formula  space group  system  method  remark  result
the gas-phase dissociative ionization e⁻ + SnMe3(dmae) → SnMe3⁺ + dmae + 2 e⁻  -  dmae: 2-dimethylaminoethoxo  PBE0-D3(BJ)//ωB97X-D3(BJ)  not checked against measurements  thermochemical threshold energy at 0 K 9.63 eV
InGaZnO₄  No. 10  aluminum-oxygen pair (Al_Zn–Oᵢ), Ga and Zn ordered in rows, charge 0, spin 1/2, about C1 symmetry, nucleus: O with 1 Al at 1.82 Å, 1 Ga at 1.82 Å, 1 O at 2.05 Å and 1 Zn at 2.24 Å, part of the defect, 2.05 Å from the atom with the most spin  HSE  this charge is never the stable one  principal ¹⁷O hyperfine value (smallest in size) -11.9 MHz; principal ¹⁷O hyperfine value (middle in size) -12.5 MHz; principal ¹⁷O hyperfine value (largest in size) -225 MHz; core-polarization part of the isotropic ¹⁷O hyperfine coupling 60.7 MHz
amorphous-phase SiO₂  -  one CH4 molecule, lowest-energy interstitial site of one cell, centre 3.01 Å from the nearest pristine host atom, shortest contact with the host H···O 2.68 Å  PBE0-D3(BJ) on r2SCAN+rVV10 geometries  not checked against measurements; a learned potential made the glass  solution energy (from the free gas, negative if bound) -0.28 eV
SiN(C(CH₃)(NCH(CH₃)₂))(CH(CH₃)₂) on Cu(111)  -  -  rev-vdW-DF2  -  net Bader charge on the adsorbate 0.30 e; work function change on adsorption (one adsorbate per 1.41 nm²) -1.38 eV; highest harmonic wavenumber of the adsorbate 3138 cm-1
gas-phase reaction W(C6H6)(CO)3 → W(CO)3 + C6H6  -  -  ωB97M-V//PBE0-D3(BJ)  not checked against measurements  bond dissociation enthalpy at 298 K 330.4 kJ/mol; Gibbs energy of reaction at 298 K and 1 bar 281 kJ/mol; Gibbs energy of reaction at 500 K and 1 bar 245 kJ/mol; Gibbs energy of reaction at 700 K and 1 bar 210 kJ/mol
amorphous In-Ga-Zn oxide (In:Ga:Zn = 5:1:6)  -  O atom (bonded to 2 In and 2 Zn; 3.18 Å from the defect) at an O vacancy holding one H (charge +1; as H on metal; the missing O was bonded to 1 In, 1 Ga and 2 Zn; nearest metals Zn at 1.9 Å, In at 2.0 Å, Ga at 2.9 Å, Zn at 3.5 Å and Zn at 3.6 Å)  HSE06 on r2SCAN geometries  such values missed their lab check; a learned potential made the glass; includes a lasting rearrangement of the glass; the sign means little, as η is near 1  quadrupole coupling C_Q of ¹⁷O -1.41 MHz
an O vacancy with added 2 H near the interface of amorphous Al2O3 on amorphous InGaZn4O7  -  0.1 Å into the amorphous Al2O3 from interface 1  r²SCAN  one site in one model; the passivant doesn't stay bonded at the defect; the same calculation in HSE06 missed its lab check  transition level above valence band of amorphous InGaZn4O7 (+4/+2) 0.76 eV
Ru(0001) with 1 ML of H in fcc sites  -  N atom (in C6H19N2Si, which has no bond to the surface; bonded to H, 2 C and Si) of reacted SiMe2(NMe2)2 (turned into C6H19N2Si (with H from the slab, with no bond to the surface)), adsorbed at a surface density of 0.99 × 10¹⁴ per cm²  RPBE ΔSCF on r2SCAN+rVV10 geometries  not checked against measurements; other products may be lower; the hole is probably overscreened in this small cell; a charge-transfer final state, so the main line may lie higher  core-level N 1s binding-energy shift (relative to N bonded to 2 C and Si in gaseous SiMe2(NMe2)2, after adding the adsorbate-free surface's work function) 3.14 eV
the gas-phase dissociative ionization e⁻ + SeEtCl → SeEt + Cl⁺ + 2 e⁻  -  -  CCSD(T)//ωB97X-D3(BJ)  not checked against measurements  thermochemical threshold energy at 0 K 15.55 eV
m-HfO₂  -  sulfur-fluorine pair (S_O–Fᵢ), charge -1, on the O site with 3 Hf at 2.04 to 2.14 Å, atom: F with 3 Hf at 2.14 to 2.55 Å, 5 O at 2.26 to 2.58 Å and 1 S at 2.61 Å, part of the defect  HSE06 ΔSCF on r2SCAN geometries  such values missed their lab check, which had only other elements  core-level F 1s binding-energy shift (relative to F on O's site at charge +1) -2.28 eV
surface step CH₃CH₂C(O)CHCHCHCH* + O* → CH₃CHC(O)CHCHCHCH* + OH* on the (111) face of nickel  -  -  rev-vdW-DF2  this method missed its lab check; the barrier may be too low, as DFT didn't follow the whole path  activation barrier from the separately adsorbed reactants 0.80 eV
OH- and NH-terminated β-Si₃N₄(0001) (6.0 OH/nm², 6.0 NH/nm²)  -  trimethoxy(propyl)silane adsorbed, lateral cell area: 1.50 nm²  HSE06-D3(BJ)//r2SCAN+rVV10  not checked against measurements; the slab has a lower form  molecular adsorption energy (negative if bound) -1.05 eV
gas-phase bond fission of BCl(OH) yielding B(OH) + Cl  -  -  ωB97M-V//ωB97X-D3(BJ)  not checked against measurements  bond dissociation energy at 0 K 3.02 eV
gas-phase negative ion formation via e⁻ + AsO₂Br → AsOBr + O⁻  -  -  ωB97M-V//ωB97X-D3(BJ)  not checked against measurements  thermochemical threshold energy at 0 K 1.25 eV
(CH₃)₃CN* → CH₃C(CH₂)(CH₃)N* + H* on the Si-terminated tetragonal MoSi₂(112) surface  -  -  optB88-vdW//rev-vdW-DF2  the same calculation in rev-vdW-DF2 missed its lab check  activation barrier from the adsorbed reactant 1.91 eV
isolated B⁰–F⁰ atom pair  -  energies in the center-of-mass system, collision at zero impact parameter, lowest state found  scalar-relativistic MP2  not checked against measurements  distance of closest approach (at 1 eV) 0.893 Å; distance of closest approach (at 3 eV) 0.869 Å; distance of closest approach (at 10 eV) 0.807 Å; distance of closest approach (at 30 eV) 0.704 Å; distance of closest approach (at 100 eV) 0.548 Å; distance of closest approach (at 300 eV) 0.3758 Å